Simulation summary

crystal & symmetry & case & theory & remark & result \\
\hline
titanium in place of an molybdenum atom in amorphous MoN & - & averaged over sites & PBEsol on r²SCAN geometries & not checked against measurements; a learned potential made the glass; only 2 sites gave a value; sites were chosen for an easy hop of the host's atom & binding energy to a neighbouring Mo vacancy (positive if they attract) 0.11 eV; activation energy of the vacancy hop relative to Mo's own (barrier difference less binding) -0.52 eV \\
O vacancy in a-Ga2O3 & - & structure 7, 180 atoms per cell & HSE06 (relaxed in HSE06) + transition-state theory with r²SCAN prefactors & a learned potential made the glass; not checked against measurements; corrected for the glass's own relaxation & log10 of the defect's diffusivity in cm²/s (at 100 °C, Fermi level at the conduction band minimum, with trapping at charge 0) -28.5; log10 of the defect's diffusivity in cm²/s (at 200 °C, Fermi level at the conduction band minimum, with trapping at charge 0) -22.5; log10 of the defect's diffusivity in cm²/s (at 300 °C, Fermi level at the conduction band minimum, with trapping at charge 0) -18.6; log10 of the defect's diffusivity in cm²/s (at 400 °C, Fermi level at the conduction band minimum, with trapping at charge 0) -15.8 \\
α-alumina & - & H_i-Ga_Al pair, q = -1 & r2SCAN & - & Bader charge of Al (one atom 3.7 Å from the defect's centre) 2.52 e; Bader charge of O (one atom 4.2 Å from the defect's centre) -1.68 e \\
silicon & No. 227 & under (111)[-1-12] shear, all other stress components relaxed & r2SCAN & on a k-mesh that may miss the band edges; past the first instability in r2SCAN & calculated band gap (at 24.5% shear strain) 0.00 eV; calculated band gap (at 26.2% shear strain) 0.00 eV; calculated band gap (at 28% shear strain) 0.00 eV \\